Calculated properties

## amorphous In-Ga-Zn oxide (In:Ga:Zn = 1:1:4), metal with the most spin at interstitial H (charge 0; with a neutral H atom or a hole on O)
LAK on r2SCAN geometries results
remark: a learned potential made the glass; the isotropic part lacks core polarization; such forms are almost never the stable ones; most sites ionize in HSE06
isotropic ⁶⁷Zn hyperfine coupling (mean over 8 sites where that is Zn): -44.0 MHz
isotropic ⁶⁷Zn hyperfine coupling (lowest of 8 sites where that is Zn): -71.0 MHz
isotropic ⁶⁷Zn hyperfine coupling (highest of 8 sites where that is Zn): 7.0 MHz
scatter (1σ) of the isotropic ⁶⁷Zn hyperfine coupling (over 8 sites where that is Zn): 23 MHz

## a-InGaZnO$_{4}$ model prepared by cooling at 3 K/ps, Zn atom (neighbours O at 1.94, 1.94, 1.99 and 2.05 Å; H at 2.13 Å; nearest metal Zn at 2.81 Å; 2.13 Å from the defect) at interstitial H (charge 0; as H on metal; nearest metals Zn at 1.8 Å, Zn at 2.1 Å, In at 2.6 Å, Zn at 2.8 Å and In at 3.1 Å)
HSE06 on r2SCAN geometries results
remark: a learned potential made the glass; the structure isn't a minimum in HSE06; the isotropic part lacks core polarization; this form is never the stable one in HSE06
a$_{iso}$(⁶⁷Zn): -26.6 MHz
smallest-magnitude principal component of the zinc-67 hyperfine interaction: -23.0 MHz
⁶⁷Zn hyperfine tensor eigenvalue of second-largest magnitude: -27.5 MHz
⁶⁷Zn HFC tensor principal value of greatest magnitude: -29.4 MHz